DFT results

Compound & Space group & Case & Method & Remark & Result \\
\hline
InAlB2P4 & P3m1 & -1.5% biaxial strain in the (0001) plane & PET-MAD-S 1.6 (machine-learned potential) & - & elastic strain energy 4.130 meV per atom; average in-plane stress (σ_xx + σ_yy)/2 (tensile > 0) -2.628 GPa \\
TiPd3 & #59 & +3% biaxial strain in the (001) plane, other dimensions held & MACE-MPA-0 (machine-learned potential) & - & elastic strain energy 29.15 meV per atom; average in-plane stress (σ_xx + σ_yy)/2 (tensile > 0) 9.403 GPa \\
La3Li2Sn2 & #71 & +1.2% biaxial strain in the (001) plane & PET-MAD-S 1.6 (machine-learned potential) & - & elastic strain energy 2.322 meV per atom; average in-plane stress (σ_xx + σ_yy)/2 (tensile > 0) 1.071 GPa \\
CsInMo2O8 & #164 & +2.4% uniaxial strain along [11-20] & r2SCAN meta-GGA & - & elastic strain energy 2.021 meV per atom; uniaxial tensile stress (negative in compression) 1.438 GPa \\
tiemannite (HgSe) & - & +4.5% shear strain between [001] and [110] & PET-OMat-S (machine-learned potential) & - & elastic strain energy 4.172 meV per atom; shearing stress 0.983 GPa \\
Ba2UMnS6 & #225 & +1.5% uniaxial strain along [110], other dimensions held & SevenNet-0 (machine-learned potential) & - & elastic strain energy 1.364 meV per atom; uniaxial tensile stress (negative in compression) 1.150 GPa \\
Li3SeH & Pm-3m & +0.5% biaxial strain in the (111) plane & r2SCAN meta-GGA & - & elastic strain energy 0.073 meV per atom; average in-plane stress (σ_xx + σ_yy)/2 (tensile > 0) 0.457 GPa \\
B20 CoSi & - & +3% biaxial strain in the (110) plane & GFN1-xTB (tight binding) & - & elastic strain energy 16.98 meV per atom; average in-plane stress (σ_xx + σ_yy)/2 (tensile > 0) 7.369 GPa \\
La4Pt2Pd2As3P & C2 & +2% biaxial strain in the (001) plane, other dimensions held & MACE-MPA-0 (machine-learned potential) & - & elastic strain energy 13.81 meV per atom; average in-plane stress (σ_xx + σ_yy)/2 (tensile > 0) 4.638 GPa \\
InAl3PAs3 & #25 & -2.4% uniaxial strain along [001] & MACE-MPA-0+D3(BJ) (machine-learned potential) & - & elastic strain energy 2.092 meV per atom; uniaxial tensile stress (negative in compression) -1.154 GPa \\
Zn8AlGa & #12 & -1.5% biaxial strain in the (001) plane, other dimensions held & HISS & doubtful & elastic strain energy 4.129 meV per atom \\
In6NSb2PAs2 & #8 & -1.2% biaxial strain in the (001) plane & HSE06 hybrid DFT & - & elastic strain energy 2.451 meV per atom; average in-plane stress (σ_xx + σ_yy)/2 (tensile > 0) -1.159 GPa \\